DFT results

Compound, Symmetry, Functional, Density ρ [g/cm³], Signed distance to the hull of all other phases (positive above) [meV atom⁻¹], Density of states at the Fermi level [per eV per atom], lab value
orthorhombic HfTe₅ (hafnium pentatelluride), "Pmmn, orthorhombic", vdW-DF3-opt2, 6.56, 17, 0.05, HfTe5 (Cmcm): density = 6.858 g/cm³ (X-ray lattice constants)